First-principles data

With r2SCAN+rVV10, we obtain for the reaction MoO2Cl2 → MoO2Cl* + Cl* at a full inhibitor layer of trimethoxy(propyl)silane (bound by Si(nPr)(OMe)3 → SiC6H15O3* + ½ H2; 1.8 per nm²), less one molecule per cell, on bare Pt(111) (1.67 nm² cell) (remark: an unconfirmed saddle) a r‡(Mo–Cl) for the reacting atoms of 4.03 Å, a r‡(Mo–Pt) for the reacting atoms of 2.53 Å and a r‡(Cl–Pt) for the reacting atoms of 2.37 Å.

Calculations on the reaction MoCl5 → MoCl4* + Cl* at a full inhibitor layer of acetic acid (bound by AcOH + OH* → C2H3O2* + H2O; 3.8 per nm²) on model Ru native oxide: disordered RuO2 overlayer on Ru(0001), 3.8 OH per nm² (surface cell area 1.57 nm²) with r2SCAN+rVV10 (remark: one patch of a glass that a learned potential made; other bonds change too) yield a r‡(Mo–Cl) for the reacting atoms of 3.05 Å and a r‡(Cl–Ru) for the reacting atoms of 2.31 Å.